{"compound": "Mn3Co5", "space_group": "Pmm2, #25", "method": "MACE-MPA-0 (machine-learned potential)", "Hill-averaged shear modulus GH [GPa]": 93.99, "E_VRH [GPa]": 221.0, "Voigt-Reuss-Hill Poisson ratio ν_VRH": 0.176, "polycrystalline longitudinal sound velocity [km/s]": 5.182, "transverse sound velocity vt of the polycrystalline aggregate [km/s]": 3.250, "Debye temperature ΘD from the average sound velocity [K]": 483.3}
{"compound": "TaAg3", "space_group": "Fm-3m, #225", "method": "EAM (force field)", "Hill-averaged shear modulus GH [GPa]": 24.59, "E_VRH [GPa]": 68.84, "Voigt-Reuss-Hill Poisson ratio ν_VRH": 0.400}
{"compound": "WZnGa2", "space_group": "I-4m2", "method": "DFT (PBEsol)", "remark": "doubtful: differences from other cells or methods may come from unequal k-meshes, smearings or other settings", "Hill-averaged shear modulus GH [GPa]": 102.5, "E_VRH [GPa]": 254.8, "elastic stiffness c11 [GPa]": 285.3, "elastic stiffness c12 [GPa]": 151.4, "elastic stiffness c13 [GPa]": 78.47, "elastic stiffness c33 [GPa]": 301.8}
{"compound": "Cu4ZrSnSe6", "space_group": "Cm, #8", "method": "MACE-MPA-0 (machine-learned potential)", "Hill-averaged shear modulus GH [GPa]": 12.22, "E_VRH [GPa]": 33.94, "Voigt-Reuss-Hill Poisson ratio ν_VRH": 0.389, "polycrystalline longitudinal sound velocity [km/s]": 3.517, "transverse sound velocity vt of the polycrystalline aggregate [km/s]": 1.499, "Debye temperature ΘD from the average sound velocity [K]": 175.2}
{"compound": "Mo3Pd", "space_group": "Pm-3n, #223", "method": "SevenNet-0 (machine-learned potential)", "Hill-averaged shear modulus GH [GPa]": 50.18, "E_VRH [GPa]": 141.3, "elastic stiffness c11 [GPa]": 440.6, "elastic stiffness c12 [GPa]": 164.6, "elastic stiffness c44 [GPa]": 21.39, "Voigt-Reuss-Hill Poisson ratio ν_VRH": 0.408}
{"compound": "CoTeBr", "space_group": "P3m1, #156", "method": "DFT-LDA", "Hill-averaged shear modulus GH [GPa]": 17.18, "E_VRH [GPa]": 44.44, "elastic stiffness c11 [GPa]": 122.9, "elastic stiffness c12 [GPa]": 42.93, "elastic stiffness c13 [GPa]": 17.86}
{"compound": "CaTiH6", "space_group": "R-3m", "method": "PET-MAD-S 1.6 (machine-learned potential)", "remark": "doubtful: the cell is unstable against strain in DFT", "Hill-averaged shear modulus GH [GPa]": 21.48, "E_VRH [GPa]": 53.84, "elastic stiffness c11 [GPa]": 58.35, "elastic stiffness c12 [GPa]": 18.60, "elastic stiffness c13 [GPa]": 11.78, "elastic stiffness c33 [GPa]": 147.4}
{"compound": "Cu3In2", "space_group": "P-3m1, #164", "method": "MACE-MPA-0 (machine-learned potential)", "Hill-averaged shear modulus GH [GPa]": 13.65, "E_VRH [GPa]": 38.75, "elastic stiffness c11 [GPa]": 106.0, "elastic stiffness c12 [GPa]": 78.02, "elastic stiffness c13 [GPa]": 56.34, "elastic stiffness c33 [GPa]": 130.2}
{"compound": "Nb3Ru4Cu", "space_group": "I4/mmm, #139", "method": "PET-OMat-S (machine-learned potential)", "Hill-averaged shear modulus GH [GPa]": 75.64, "E_VRH [GPa]": 203.3, "elastic stiffness c11 [GPa]": 345.4, "elastic stiffness c12 [GPa]": 136.9, "elastic stiffness c13 [GPa]": 169.4, "elastic stiffness c33 [GPa]": 307.8}
{"compound": "Fe4B3", "space_group": "C2/c, #15", "method": "MACE-MPA-0 (machine-learned potential)", "Hill-averaged shear modulus GH [GPa]": 137.7, "E_VRH [GPa]": 342.6, "Voigt-Reuss-Hill Poisson ratio ν_VRH": 0.244, "polycrystalline longitudinal sound velocity [km/s]": 7.549, "transverse sound velocity vt of the polycrystalline aggregate [km/s]": 4.393, "Debye temperature ΘD from the average sound velocity [K]": 710.8}
{"compound": "Cd4S2SeTe", "space_group": "P3m1", "method": "r2SCAN meta-GGA", "Hill-averaged shear modulus GH [GPa]": 15.33, "E_VRH [GPa]": 41.89, "elastic stiffness c11 [GPa]": 73.84, "elastic stiffness c12 [GPa]": 43.35, "elastic stiffness c13 [GPa]": 37.73}
{"compound": "NbWCr2", "space_group": "Fm-3m, #225", "method": "MACE-MPA-0 (machine-learned potential)", "Hill-averaged shear modulus GH [GPa]": 71.82, "E_VRH [GPa]": 199.5, "elastic stiffness c11 [GPa]": 507.6, "elastic stiffness c12 [GPa]": 194.3, "elastic stiffness c44 [GPa]": 40.00, "Voigt-Reuss-Hill Poisson ratio ν_VRH": 0.389}
{"compound": "RbScGaF7", "space_group": "Immm, #71", "method": "SevenNet-l3i5+D3(BJ) (machine-learned potential)", "Hill-averaged shear modulus GH [GPa]": 36.13, "E_VRH [GPa]": 94.51, "highest Gamma-point phonon wavenumber of the calculated cell [cm^-1]": 566.5, "energy per atom referenced to the Amm2 atomic arrangement [meV/atom]": -9.820, "Voigt-Reuss-Hill Poisson ratio ν_VRH": 0.308, "polycrystalline longitudinal sound velocity [km/s]": 5.686}
{"compound": "MgAu5Ag2", "space_group": "I4/mmm, #139", "method": "PET-MAD-S 1.6 (machine-learned potential)", "Hill-averaged shear modulus GH [GPa]": 24.76, "E_VRH [GPa]": 68.83, "elastic stiffness c11 [GPa]": 125.5, "elastic stiffness c12 [GPa]": 92.05, "elastic stiffness c13 [GPa]": 93.54, "elastic stiffness c33 [GPa]": 127.9}
{"compound": "HfMnGa", "space_group": "I4mm, #107", "method": "MACE-MPA-0 (machine-learned potential)", "remark": "doubtful: it relaxed to a cell whose proportions differ from the given one's by over 8%", "Hill-averaged shear modulus GH [GPa]": 43.48, "E_VRH [GPa]": 110.1, "elastic stiffness c11 [GPa]": 115.7, "elastic stiffness c12 [GPa]": 54.06, "elastic stiffness c13 [GPa]": 65.51, "elastic stiffness c33 [GPa]": 105.6}
{"compound": "C6H5IN2", "space_group": "P-1, #2", "method": "rVV10", "Hill-averaged shear modulus GH [GPa]": 3.92, "E_VRH [GPa]": 10.24, "Voigt-Reuss-Hill Poisson ratio ν_VRH": 0.305}
{"compound": "Mg2ScN", "space_group": "R-3m", "system": "on the lattice of Mg2InN", "method": "DFT (PBEsol)", "Hill-averaged shear modulus GH [GPa]": 28.99, "E_VRH [GPa]": 76.49, "elastic stiffness c11 [GPa]": 158.8, "elastic stiffness c12 [GPa]": 41.99, "elastic stiffness c13 [GPa]": 33.06, "elastic stiffness c33 [GPa]": 111.2}
{"compound": "TaRhAl5", "space_group": "P4/mmm, #123", "system": "at the lattice parameters of ZrRhAl5", "method": "PET-OMAD-S (machine-learned potential)", "Hill-averaged shear modulus GH [GPa]": 55.07, "E_VRH [GPa]": 140.9, "elastic stiffness c11 [GPa]": 184.3, "elastic stiffness c12 [GPa]": 59.71, "elastic stiffness c13 [GPa]": 71.61, "elastic stiffness c33 [GPa]": 184.8}
{"compound": "Ca2AlNbO6", "space_group": "Fm-3m, #225", "method": "SevenNet-l3i5 (machine-learned potential)", "Hill-averaged shear modulus GH [GPa]": 91.56, "E_VRH [GPa]": 234.1, "elastic stiffness c11 [GPa]": 297.1, "elastic stiffness c12 [GPa]": 115.4, "elastic stiffness c44 [GPa]": 92.04, "Voigt-Reuss-Hill Poisson ratio ν_VRH": 0.278}
{"compound": "Co4PtNiAl2", "space_group": "Cmmm", "method": "EAM (force field)", "Hill-averaged shear modulus GH [GPa]": 43.48, "E_VRH [GPa]": 118.5, "Voigt-Reuss-Hill Poisson ratio ν_VRH": 0.362, "polycrystalline longitudinal sound velocity [km/s]": 4.753, "transverse sound velocity vt of the polycrystalline aggregate [km/s]": 2.209, "Debye temperature ΘD from the average sound velocity [K]": 317.8}
{"compound": "CaAg6Ge2", "space_group": "P4/mmm", "method": "MACE-MPA-0 (machine-learned potential)", "Hill-averaged shear modulus GH [GPa]": 20.65, "E_VRH [GPa]": 56.24, "elastic stiffness c11 [GPa]": 96.13, "elastic stiffness c12 [GPa]": 37.56, "elastic stiffness c13 [GPa]": 65.07, "elastic stiffness c33 [GPa]": 91.43}
{"compound": "Ca2Sc2O5", "space_group": "C2/m, #12", "method": "MACE-MPA-0 (machine-learned potential)", "Hill-averaged shear modulus GH [GPa]": 65.52, "E_VRH [GPa]": 168.0, "Voigt-Reuss-Hill Poisson ratio ν_VRH": 0.282, "polycrystalline longitudinal sound velocity [km/s]": 7.880, "transverse sound velocity vt of the polycrystalline aggregate [km/s]": 4.340, "Debye temperature ΘD from the average sound velocity [K]": 608.4}
{"compound": "Co3Se2", "space_group": "Cmcm, #63", "method": "PET-OMat-S (machine-learned potential)", "Hill-averaged shear modulus GH [GPa]": 71.06, "E_VRH [GPa]": 179.9, "Voigt-Reuss-Hill Poisson ratio ν_VRH": 0.266, "polycrystalline longitudinal sound velocity [km/s]": 5.154, "transverse sound velocity vt of the polycrystalline aggregate [km/s]": 2.911, "Debye temperature ΘD from the average sound velocity [K]": 407.3}
{"compound": "InGa3Al3P7", "space_group": "R3m, #160", "method": "PET-OMAD-S (machine-learned potential)", "Hill-averaged shear modulus GH [GPa]": 40.51, "E_VRH [GPa]": 103.5, "elastic stiffness c11 [GPa]": 138.8, "elastic stiffness c12 [GPa]": 50.42, "elastic stiffness c13 [GPa]": 41.63, "elastic stiffness c33 [GPa]": 153.0}